First-principles data

With r2SCAN, we obtain for InGaZnO4:P (R3m, 11.1% substitution on the Zn site, [P] = 1.4×10²¹ cm⁻³) (layered Ga/Zn ordering, periodically repeated neutral impurities of C_s symmetry, r2SCAN lattice of the pure host crystal, spin-orbit coupling not included) (remark: not checked against measurements; the host is distorted throughout the cell; another form is close in energy, and other methods may prefer it; the valence band edge is ill-defined) a computed mean energy of the lowest impurity band in the gap (above the valence band edge) of 0.14 eV, a computed bottom of the lowest impurity band in the gap (above the valence band edge) of 0.09 eV, a computed top of the lowest impurity band in the gap (above the valence band edge) of 0.20 eV, a filling of the lowest impurity band in the gap of 100 %, a share on P of the lowest impurity band in the gap of 0.0 % and a share on P's neighbors of the lowest impurity band in the gap of 27 %.
Calculations on MgZnO2 (Pmc21) with Ge on 3.12% of the Zn sites (6.6×10²⁰ cm⁻³) (ordered alloy, periodic array of neutral dopants, at the undoped r2SCAN lattice, site symmetry m, no spin-orbit coupling) with LAK on r2SCAN geometries (remark: not checked against measurements; another form is close in energy, and other methods may prefer it) yield a computed mean energy of the lowest impurity band in the gap (above the valence band edge) of 0.11 eV, a computed bottom of the lowest impurity band in the gap (above the valence band edge) of 0.04 eV, a computed top of the lowest impurity band in the gap (above the valence band edge) of 0.16 eV, a filling of the lowest impurity band in the gap of 100 %, a share on Ge of the lowest impurity band in the gap of 3 % and a share on Ge's neighbors of the lowest impurity band in the gap of 15 %.